Calculated properties

Within GW (G0W0@PBE), Mg4H7F (space group Amm2) is found to have a computed energy gap of 6.25 eV.